Computed values

| compound | space group | case | functional | result |
|---|---|---|---|---|
| ruthenium monosulfide (RuS) | P4/nmm, No. 129 | - | r2SCAN+D3(BJ) | enthalpy of formation -0.5 eV per atom |
| GaAlSSe2 (010) surface | Cc, No. 9 | t_film = 23.0 Å | HSE12s+SOC | ionisation energy 6.6 eV |
| 1T-vanadium disulfide | - | F-for-S substitution (F_S), doped with 25% fluorine | optPBE-vdW | average DOS within approximately ±0.4 eV of the Fermi level 0.714 states/eV per atom; spin polarization near EF 57.97 %; net spin magnetic moment per cell 2.515 μB; maximum spin magnetic moment on a single atom 1.852 μB |
| VWCr2 (110) surface | Fm-3m, No. 225 | t_film = 8.3 Å | MACE-MPA-0 (machine-learned potential) | surface energy γ 2.9 J/m^2 |